compound, case, theory, remark, excess energy of C on an interstitial site over the most favorable C configuration there [eV]
carbon interfacial diffusion at the coincidence-lattice interface of Cu(111) against Ru(0001), "commensurate 13:12 supercell, rotated 16.1°, with Ru strained -2.7%/-2.7%", r2SCAN, this method missed its lab check; an idealized interface, 0.00